crystal & method & remark & result \\
\hline
HfGeO4(112) (scheelite structure)–Pb(111) interface & r²SCAN+rVV10 & this method failed a lab check: a work of adhesion's change between two substrates & work of separation 1.07 J/m²; work of adhesion (at most twice the metal's surface energy) 0.93 J/m²; contact angle 0 degrees \\
B2 YAg(110)/cubic PbS(110) stack & r²SCAN+rVV10 & this method failed a lab check: work of separation & work of separation 1.73 J/m² \\